Simulation summary

- amorphous SiO2 on amorphous InGaZnO4 (model 2), In atom (bonded to 5 O at 2.06 to 2.23 Å; 3.0 Å from the defect's centre; 0.3 Å into the amorphous InGaZnO4 from the interface) at an O vacancy with added 2 H (charge +4; 0.2 Å into the amorphous SiO2 from the interface) in a stack: r²SCAN ΔSCF on HSE06 geometries (remark: atoms' shifts narrowly missed their lab check; one small model of the interface; atoms move off their sites; the passivant doesn't stay bonded at the defect; a final state kept from drawing electrons into an empty level) In 3d binding energy shift with respect to the same atom without the defect 1.69 eV
- amorphous phase of In-Ga-Zn-O with 4:1:1 cation stoichiometry, O atom (of a hydroxyl; neighbours Ga at 1.92 Å (which has 5 O), In at 2.08 Å (5 O); H at 0.980 Å; 0.98 Å from the defect) at interstitial H (charge +1; as a hydroxyl; nearest metals Zn at 2.3 Å, Ga at 2.5 Å, In at 2.6 Å, In at 3.4 Å and In at 3.4 Å), smeared by 1 eV, energy axis anchored to the peak position measured for ZnO: LAK with a full core hole on r²SCAN geometries (remark: not checked against measurements; a learned potential made the glass; includes a lasting rearrangement of the glass) O K-edge absorption cross section at the 1st of 2 peaks 1.23 Mb, O K-edge XAS peak cross-section (peak 2 of 2) 0.87 Mb
- Ir in place of one Si atom 0.6 Å below the Ni-terminated δ-Ni2Si(100) surface, axes b < a < c: r²SCAN+rVV10 on rescaled rev-vdW-DF2 geometries (remark: the same calculation in rev-vdW-DF2 missed its lab check on pure metals) ΔE_seg (this site minus the equivalent site at 3.5 Å depth) -0.43 eV
- the gas-phase ion-pair formation e⁻ + SiF3(StBu) → SiF3⁻ + StBu⁺ (rearranged) + e⁻: CCSD(T)//ωB97X-D3(BJ) (remark: not checked against measurements) E_th (thermochemical, 0 K) 8.16 eV
- one Ta atom on free-standing pristine monolayer 1H-WSe2, at 2% biaxial tension: RPBE on r²SCAN+rVV10 geometries (remark: not checked against measurements; the top is a crossing of two electronic states; assumes that the spin changes freely) permeation barrier across the sheet, referenced to the lowest-energy site 2.42 eV
- cubic yttrium oxide in Ia-3, Bi on the Y site, Y site, CN = 6 (O), d_avg = 2.28 Å, M = 1 μB (q = -1), 0 μB (q = -2), metastable at q = -2: HISS + one-dimensional multiphonon theory with HSE06 coupling (remark: one charge is never the lowest (negative U); such values missed their lab check badly, and real capture can be far faster) electron-capture cross section of the -1 charge state at 300 K, direct multiphonon process 4.4e-17 cm²
- reaction Ni(iPr-amd)* → Ni* + iPr-amd* on Ni/Si-terminated NiSi(010) (axes b < a < c), iPr-amd: N,N'-diisopropylacetamidinate: r²SCAN+rVV10//rev-vdW-DF2 (remark: this method puts whole depositions too far uphill) surface reaction energy ΔE, each adsorbate in its own cell -0.13 eV
- gaseous InCp3, name: tris(cyclopentadienyl)indium: ωB97M-V//ωB97X-D3(BJ) contribution of carbon 2p atomic orbitals to the molecular orbital holding the excess electron in the rearranged anion 39 %, contribution of indium 5s atomic orbitals to the molecular orbital holding the excess electron in the rearranged anion 31 %, contribution of indium 5p atomic orbitals to the molecular orbital holding the excess electron in the rearranged anion 26 %, rms radius of the added electron's orbital after rearrangement of the anion 2.6 Å
- reaction of RhF6 with CH3CH2OH to form Rh(CH3CH2O)F5 and HF in the gas phase: PW6B95-D3(BJ)//ωB97X-D3(BJ) (remark: the same calculation in ωB97M-V missed its lab check on activation energies; spin-contaminated) H(TS) − H(separated reactants) at 298 K, doublet path, step 2 of 2 24.0 kJ/mol
- gaseous SbBr2, name: antimony dibromide: binary-encounter-Bethe (BEB) theory on G0W0 levels//ωB97X-D3(BJ) (remark: not checked against measurements) total ionisation cross section σ_ion for 70 eV electrons 13.4 Å², total ionisation cross section σ_ion for 100 eV electrons 12.3 Å², total ionisation cross section σ_ion for 200 eV electrons 8.94 Å², total ionisation cross section σ_ion for 500 eV electrons 4.89 Å², total ionisation cross section σ_ion for 1000 eV electrons 2.88 Å²
- amorphous phase of In-Ga-Zn-O with 4:2:3 cation stoichiometry, O atom (bonded to 3 In and 1 Zn; 2.85 Å from the defect) at an O vacancy holding one H (charge -1; as H on metal; the missing O was bonded to 1 In, 1 Ga and 1 Zn; nearest metals Ga at 1.8 Å, Zn at 2.5 Å, In at 2.6 Å, Zn at 3.0 Å and In at 3.5 Å): HSE06 on r²SCAN geometries (remark: such values missed their lab check; a learned potential made the glass; it may ionize in a larger cell; metals trap two of the electrons, and in HSE06 such forms are almost never as stable as charge +1) oxygen-17 quadrupolar coupling C_Q -2.10 MHz
- N2 adsorbed on GaN(0001), with NH2 on three in four of the top Ga atoms and NH3 on the rest, coverage 0.95 per nm², intact: RPBE-D3//r²SCAN+rVV10 (remark: not checked against measurements; the slab has an unscreened polarization field) adsorption energy, defined as E(adsorbate/surface) − E(surface) − E(free adsorbate) -0.10 eV